formula; symmetry; system; method; remark; result
AlAu₂Y; Fm3̄m; -; WC; -; "near-Fermi-level density of states (DOS, window half-width ≈ 0.2 eV) 0.419 states/eV per atom; mean Fermi velocity ⟨vF⟩ 8.053 10⁵ m/s"
HfTaW2C4; C2/m; +1.6% biaxial strain in the (001) plane, other dimensions held; PET-OMat-S (machine-learned potential); -; "strain energy 13.08 meV atom⁻¹; average in-plane stress (tensile positive) 11.42 GPa"
NaCoRhF6; P312; on the lattice of AgCoRhF6; r²SCAN; -; net spin moment 0.33 μB per atom
UNi5; F-43m; +3% biaxial strain in the (001) plane; r²SCAN; -; "strain energy 17.85 meV atom⁻¹; average in-plane stress (tensile positive) 7.317 GPa"
BiCHf₂; P6₃/mmc; -; PBEsol; -; ΔHf -0.67 eV per atom
Ba3SrAu2O; C2/m; +1% uniaxial strain along [010]; MACE-MPA-0 (machine-learned potential); -; average volume per atom 33.5 Å^3/atom
AuO₂Rh; R3̄m; -; PBEsol; doubtful: two programs disagree under PBEsol; median photon energy hν for optical transitions 2.659 eV
Al3Te2; R-3m; -; r²SCAN; -; average volume per atom 24.3 Å^3/atom